Within r²SCAN on r²SCAN+rVV10 geometries, the reaction Si-Si + HCl → Si-Cl + H-Si of one molecule with one Si-Si bond in hydrogenated amorphous silicon carbide (SiC:H) with 42% H (modelled as Si40C44H60) (at the bond with the lowest transition state found) (remark: barely checked against measurements; the glass is a bond-switching model; probably about 0.2 eV too low, to judge by coupled cluster on molecules) is found to have an E_act with respect to the molecule's most favorable state next to the bond of 0.59 eV.
The ligand transfer F* + AlCl3 → Cl* + AlFCl2, which hands Cl to a top Hf atom (originally bonded to 5 F and 3 O) on F-covered monoclinic HfO₂(-111), 18.3 F atoms/nm² (1.31 nm² supercell) was studied in r²SCAN+rVV10 (remark: this method missed its lab check on barriers; no saddle was found; other bonds change too; the starting site has a lower form; the surface is metastable, as it has a lower form), where its activation barrier relative to the adsorbed state equals 1.64 eV.
Within r²SCAN+rVV10, the etch step (*O)2SiF2 + HF(g) + HF(g) → (*O)SiF3 + *OH + HF(g) (HF breaking the Si-O back bond, with a second HF as the proton's relay; once the site has reacted with 1 HF) on a-SiO₂ with a free-OH surface coverage of 1.4 groups/nm² (fourfold-coordinated Si, initially 1.58/1.58 Å from its F neighbors and 1.59/1.60 Å from its O neighbors, 1.60 Å bond dissociates, 1.45 nm² simulation cell) (remark: this method missed its lab check on barriers; a lower adsorbed state, with the proton already passed, may exist; one patch of a glass that a learned potential made; one site of one small amorphous model; the surface is metastable, as it has a lower form) is found to have an activation barrier relative to the adsorbed reactants of 0.60 eV.
The etch step *CuF + *F → CuF2(g) (the Cu is an adatom, and takes F from the terrace) on Cu(100) with its terrace covered by 3.9 F per nm² (1.01 nm² supercell) was studied in rev-vdW-DF2//r²SCAN+rVV10 (remark: not checked against measurements; a higher saddle may lie on the way), where its reaction barrier equals 0.17 eV and its reverse activation barrier relative to the adsorbed products equals 0.42 eV.
The reaction CHO2* → H* + CO2 at a full inhibitor layer of HCOOH (bound by HCOOH → CHO2* + ½ H2; 7.6 per nm²) on clean (0001) surface of ruthenium (surface cell area 1.57 nm²) was studied in optB88-vdW//r²SCAN+rVV10 (remark: r2SCAN+rVV10 missed its lab check on layers' densities and losses; a higher saddle may lie on the way), where its energy barrier equals 1.10 eV.
Within rev-vdW-DF2//r²SCAN+rVV10, the reaction Cl* + H* → HCl(g) (recombinative desorption) at two neighbouring atoms of a step's edge (Si-Cl and Si-H) on otherwise H-passivated 4H-SiC(000-1) surface with bilayer-high steps (2.62 nm² supercell) (remark: r2SCAN+rVV10 missed its lab check on barriers; a spin crossing wasn't calculated; no saddle was found) is found to have an energy barrier of 4.05 eV.
Within HSE06-D3(BJ)//r²SCAN+rVV10, the etch step CF3I(g) → CF3 (on 1 O and 1 Ti) + I (on 1 Ti) (CF3I breaking its C-I bond) on bare rutile TiO2(110) (1.15 nm² cell) (remark: not checked against measurements; sensitive to the slab's thickness) is found to have an activation barrier relative to the adsorbed state of 2.22 eV, an energy of the TS referenced to the separated reactants of 1.48 eV, a reverse reaction barrier of 3.60 eV and a largest cumulative energy rise between any state and a later one on the reaction pathway of 2.22 eV.
The reaction GeH4(g) + Cl* → H* + GeH3Cl(g) (exchange with a surface group; the two bonds swap partners) at a surface Ge atom on Cl/Ge(110) (1.36 nm² supercell) was studied in r²SCAN+rVV10 (remark: not checked against measurements; includes the strain of a crowded layer), where its activation barrier relative to the adsorbed state equals 1.91 eV, its apparent barrier referenced to separated reactants equals 1.70 eV and its Ea,rev (from adsorbed products) equals 0.88 eV.